Compound	Space group	Case	Theory	Cutoff frequency for 50% of the phonon heat transport in 100 nm grains [cm⁻¹]	Cutoff frequency for 90% of the phonon heat transport in 100 nm grains [cm⁻¹]
ZnCO$_{3}$	Pnma, #62	T = 600 K	r²SCAN	79	314
Ba2GeS3F2	Pnma	at 300 K	r²SCAN	50	190